Simulation summary

DFT-r2SCAN gives SrCaAu2 in Amm2 a states at the Fermi level per eV per atom of its element (Sr 4d) of 0.77, a states at the Fermi level per eV per atom of its element (Ca 3d) of 0.56 and a states at the Fermi level per eV per atom of its element (Au 5d) of 0.046.
DFT-r2SCAN gives Ni4Cu2Al in P21/m a states at the Fermi level per eV per atom of its element (Ni 3d) of 1.01, a states at the Fermi level per eV per atom of its element (Cu 3d) of 0.15 and a states at the Fermi level per eV per atom of its element (Al 3p) of 0.23.
DFT-r2SCAN predicts that Rh3Pd2Pt4 in C2/m has a states at the Fermi level per eV per atom of its element (Rh 4d) of 1.43, a states at the Fermi level per eV per atom of its element (Pd 4d) of 0.71 and a states at the Fermi level per eV per atom of its element (Pt 5d) of 1.01.
DFT-r2SCAN gives Fr2In3 in I4/mmm a states at the Fermi level per eV per atom of its element (In 5s) of 0.021 and a states at the Fermi level per eV per atom of its element (In 5p) of 0.071.
DFT-r2SCAN predicts that ScRuSi2 in Pnma has a states at the Fermi level per eV per atom of its element (Sc 3d) of 0.65, a states at the Fermi level per eV per atom of its element (Ru 4d) of 0.78 and a states at the Fermi level per eV per atom of its element (Si 3p) of 0.22.
DFT-r2SCAN predicts that La2CoNi2 in Immm has a states at the Fermi level per eV per atom of its element (La 5d) of 0.74, a states at the Fermi level per eV per atom of its element (La 4f) of 0.066, a states at the Fermi level per eV per atom of its element (Co 3d) of 0.41 and a states at the Fermi level per eV per atom of its element (Ni 3d) of 0.39.
DFT-r2SCAN gives Sr4Rh7P6 in Im-3m a states at the Fermi level per eV per atom of its element (Sr 4d) of 0.19, a states at the Fermi level per eV per atom of its element (Rh 4d) of 0.27 and a states at the Fermi level per eV per atom of its element (P 3p) of 0.22.
DFT-r2SCAN gives Ca6Ag3N in P21/c a states at the Fermi level per eV per atom of its element (Ca 3d) of 0.39, a states at the Fermi level per eV per atom of its element (Ag 4d) of 0.016 and a states at the Fermi level per eV per atom of its element (N 2p) of 0.11.
DFT-r2SCAN gives TiMnSi2 in Pbam a states at the Fermi level per eV per atom of its element (Ti 3d) of 0.51, a states at the Fermi level per eV per atom of its element (Mn 3d) of 0.50 and a states at the Fermi level per eV per atom of its element (Si 3p) of 0.073.
DFT-r2SCAN predicts that Au4InSb in P2/c has a states at the Fermi level per eV per atom of its element (Au 5d) of 0.10, a states at the Fermi level per eV per atom of its element (In 5s) of 0.13, a states at the Fermi level per eV per atom of its element (In 5p) of 0.38, a states at the Fermi level per eV per atom of its element (Sb 5s) of 0.045 and a states at the Fermi level per eV per atom of its element (Sb 5p) of 0.64.
DFT-r2SCAN gives CaPd6As4 in P-6m2 a states at the Fermi level per eV per atom of its element (Ca 3d) of 0.28, a states at the Fermi level per eV per atom of its element (Pd 4d) of 0.41, a states at the Fermi level per eV per atom of its element (As 4s) of 0.092 and a states at the Fermi level per eV per atom of its element (As 4p) of 0.56.
DFT-r2SCAN predicts that Sr2RhZn3Ge4 in P-4m2 has a states at the Fermi level per eV per atom of its element (Sr 4d) of 0.42, a states at the Fermi level per eV per atom of its element (Rh 4d) of 1.00, a states at the Fermi level per eV per atom of its element (Zn 3d) of 0.018, a states at the Fermi level per eV per atom of its element (Ge 4s) of 0.069 and a states at the Fermi level per eV per atom of its element (Ge 4p) of 0.47.